Calculated properties

Cl substituting for Ni at the coincidence interface of Si-terminated NiSi2(111) with Ta-terminated WC-type TaN(0001), substituting on the most open Ni site, one solute atom per 0.88 nm², matched at 7:12 surface cells, rotated by 10.9°, TaN strained by -1% and -1% by r2SCAN (remark: not checked against measurements; an idealized interface, with no sites tried inside the TaN; the solute relaxes over 1 Å off that site) => segregation energy from a substitutional site in bulk NiSi2 (negative if bound) -2.60 eV
Sb in place of Si at the coincidence phase boundary where Si-terminated NiSi<sub>2</sub>(111) meets Si-terminated 3C-SiC(111), solute substitution for Si at a distance of 2.6 Å from the interface plane, one solute per 1.13 nm², 9:13 surface-cell coincidence, 13.9° rotation, strain on SiC 2.9% and 2.9% by r2SCAN (remark: not checked against measurements; an idealized interface, with no sites tried inside the SiC) => segregation energy from a substitutional site in bulk NiSi2 (negative if bound) 0.00 eV